Calculated properties

compound & space group & case & method & remark & site energy ΔE for 4-fold Si coordination, 0.4 Å from the central plane of the planar defect [eV] & site energy ΔE for 6-fold Si coordination, 3.2 Å from the central plane of the planar defect [eV] \\
\hline
Si & Fd-3m, No. 227 & interstitial Li at the (111) extrinsic stacking fault, charge +1, relative to its lowest site in the bulk & HSE06 on r²SCAN geometries (VASP) & not checked against measurements & -0.024 & -0.122 \\